Computed values

Q: What does r²SCAN+rVV10 on rescaled r²SCAN geometries give for the He–vacancy complex in rhodium [Fm-3m] (p(He) = 1 bar, vacancies in thermal equilibrium, compound formation neglected) (remark: not checked against measurements)?
A: The log₁₀ c<sub>eq</sub> (dissolved He atoms per host atom, T = 100 °C) is -53.8, the log₁₀ c<sub>eq</sub> (dissolved He atoms per host atom, T = 400 °C) is -32.5 and the log₁₀ c<sub>eq</sub> (dissolved He atoms per host atom, T = 800 °C) is -22.6.

Q: What does r²SCAN+rVV10 on rescaled r²SCAN geometries give for an interstitial He atom in nickel monosilicide [Pnma] (in a 1 bar helium atmosphere, barring compound formation) (remark: not checked against measurements)?
A: The log₁₀ c<sub>eq</sub> (dissolved He atoms per host atom, T = 100 °C) is -61.2, the log₁₀ c<sub>eq</sub> (dissolved He atoms per host atom, T = 400 °C) is -37.0 and the log₁₀ c<sub>eq</sub> (dissolved He atoms per host atom, T = 800 °C) is -25.8.